Simulation summary

r²SCAN run on ZrF4 (space group P21/c), (110) surface, ending in half a plane of F over F, half a plane of F and F finished: surface energy = 0.45 J m-2
HSE06 run on manganese monoselenide (space group P63mc, no. 186), (11-20) surface plane, top layer MnSe, then MnSe, from the bulk band edges finished: electron affinity = 3.32 eV